Calculated properties

Compound; Symmetry; System; Method; Remark; Result
ordered In₀.₂₅Ga₀.₇₅N; R3m; germanium dopant on an indium site (Ge_In), 1 in every 4 substituted; PET-OMat-S (machine-learned potential); -; substitutional energy -0.81 eV
Hf2VC3; I4/mmm; -; OFR2; doubtful: it includes the strain energy of another functional's geometry; formation energy -0.83 eV/atom
AgSe₂Y; P2₁2₁2₁; (001) facet, 13.6 Å thick film; DFT (r2SCAN); -; theoretical min. direct gap 1.615 eV
C₄NbScZr₂; Imma; -; mBEEF; doubtful: it includes the strain energy of another functional's geometry; formation energy -0.80 eV/atom
CdHgTe2; I-42d; Au substituting for Cd, 1 in 8; hybrid DFT (HSE06); -; "theoretical width of the largest electronic gap close to EF 0.446 eV; theoretical energy separation between the highest filled and lowest empty states 0.000 eV"
Cu₆Pt₅Zn; Immm; neutral vacant platinum site (Vac_Pt) (site 2 of 3), 36-site supercell; DFT (r2SCAN); doubtful: the average over energy may be far from the value at the Fermi level itself, and can even change the other way; mean density of states in a window of roughly ±0.4 eV centred on EF 0.547 states/eV per atom
PdTa₈; I4/mmm; (100) facet, 19.3 Å thick film; DFT-LDA; -; mean density of states in a window of roughly ±0.2 eV centred on EF 0.941 states/eV per atom
Cu₂GaMn; Fm3̄m; (110) facet, 4.1 Å thick film; PBEsol+SOC; -; electron work function 4.56 eV
C₇Hf₃Nb₃Ti; Cm; neutral niobium antisite on the hafnium site (Nb_Hf) (site 3 of 3), 42-atom cell, chemical potentials of the pure elements; SevenNet-l3i5 (machine-learned potential); -; defect formation energy 0.83 eV
Ti3IrO; Cmcm; -; hybrid DFT (HSE06); -; mean density of states in a window of roughly ±0.4 eV centred on EF 0.456 states/eV per atom
alpha-strontium metasilicate; C2/c; bromine dopant on an oxygen site (Br_O) (site 4 of 5), 1 in every 18 substituted; DFT-LDA; -; "theoretical width of the largest electronic gap close to EF 2.920 eV; theoretical energy separation between the highest filled and lowest empty states 0.350 eV"
S₂Sc₆Te₃; C2; -; DFT (r2SCAN); -; volume per atom 23.5 Å3/atom
CGeNbZr; P3̄m1; neutral germanium antisite on the niobium site (Ge_Nb), 32-site supercell; hybrid DFT (HSE06); -; mean density of states in a window of roughly ±0.4 eV centred on EF 0.312 states/eV per atom
HgTe₃Zn₂; Cc; indium dopant on a zinc site (In_Zn) (site 2 of 2), 1 in every 12 substituted; hybrid DFT (HSE06); doubtful: it includes the strain energy of another functional's geometry; substitutional energy 1.36 eV
Br₂CaHg; R3̄m; (112̄0) facet, 4.1 Å thick film; DFT (PBEsol); -; ionization energy 5.63 eV
CoFeGaRu; F4̄3m; -; rSCAN; -; formation energy -0.23 eV/atom
AuBBa₂Pd₆; R3̄m; neutral palladium antisite on the gold site (Pd_Au), 40-atom cell, chemical potentials of the pure elements; PET-OMat-S (machine-learned potential); -; defect formation energy 0.58 eV
AlInPdPt₅; Immm; -; DFT (PBEsol); -; "mean density of states in a window of roughly ±0.4 eV centred on EF 0.665 states/eV per atom; Hill shear modulus 82.41 GPa; polycrystalline Young's modulus (Hill) 221.0 GPa; maximum zone-centre phonon frequency ω_max of the modelled cell 221.2 cm-1; mixing enthalpy with respect to Fm3̄m Pd₆AlIn and Fm3̄m Pt₆AlIn -4.591 meV per atom; ν (Hill average) 0.341"
Sr2NiCu; R3m; (11-20) surface, 4.2 Å film; DFT (r2SCAN); -; "average nearest-neighbour interatomic distance 2.570 Å; z_max − z_min of the slab's atomic positions 2.409 Å; minimum interatomic distance 2.262 Å"
Ga₄HgSb₄Se; Cm; sulfur dopant on an antimony site (S_Sb) (site 4 of 4), 1 in every 12 substituted; DFT (r2SCAN); doubtful; substitutional energy 0.25 eV
AuIn₄IrSr₂; Amm2; neutral vacant gold site (Vac_Au), 32-atom cell, chemical potentials of the pure elements; r2SCAN+D3(BJ)+SOC; doubtful: it includes the strain energy of another functional's geometry; defect formation energy 1.75 eV
GaInO₃ II; -; sulfur dopant on an oxygen site (S_O) (4-fold site), 1 in every 18 substituted; DFT (r2SCAN); -; "cell parameter a 3.340 Å; length of lattice vector c 12.40 Å; ⟨d⟩ from the doped site to its 4 NNs 2.385 Å; relative change in volume per atom 4.132 %"
RhSn₄; I4₁/acd; (001) facet, 17.4 Å thick film; DFT (PBEsol); -; γ_surf 0.60 J/m2
NiAs-type niobium monosulfide; P6₃/mmc; tungsten dopant on a niobium site (W_Nb), 1 in every 24 substituted; hybrid DFT (HSE06); -; mean density of states in a window of roughly ±0.4 eV centred on EF 0.506 states/eV per atom
Al₃Sc₅; P4/mmm; (110) facet, 8.8 Å thick film; DFT (PBEsol); -; γ_surf 1.42 J/m2
CGa₂Mn₂Sc₂; C2/m; (010) facet, 6.6 Å thick film; DFT (PBEsol); -; theoretical band gap 0.00 eV
Hf₄N₅Sc; R3̄m; neutral vacant hafnium site (Vac_Hf) (site 1 of 2), 30-atom cell, chemical potentials of the pure elements; PET-MAD-S 1.6 (machine-learned potential); -; defect formation energy 1.68 eV
CV₃Zr₃; Fd3̄m; tin dopant on a vanadium site (Sn_V) (site 2 of 2), 1 in every 12 substituted; hybrid DFT (HSE06); -; mean density of states in a window of roughly ±0.4 eV centred on EF 0.769 states/eV per atom
ordered Si₀.₅Ge₀.₃₇₅Sn₀.₁₂₅; Cmm2; neutral vacant tin site (Vac_Sn), 32-atom cell, chemical potentials of the pure elements; rev-vdW-DF2; doubtful: it includes the strain energy of another functional's geometry; defect formation energy 2.08 eV
Br₂O₆Sr; Cc; nitrogen dopant on an oxygen site (N_O) (site 6 of 6), 1 in every 24 substituted; DFT (r2SCAN); -; "net μ_spin per cell 0.999 μB; maximum site-projected spin moment 0.602 μB"
Sc6AsP2Sb3; C2/m; -; HSEsol+SOC; -; volume per atom 21.5 Å3/atom
AuC₂SbTi₄; P6̄m2; -; DFT (r2SCAN); -; mean density of states in a window of roughly ±0.4 eV centred on EF 0.615 states/eV per atom